formula  symmetry  functional  ⟨dNN⟩ (Al site, 10-fold coordination) [angstrom]
Mg3Pt2Al4  C2/m  r2SCAN  2.838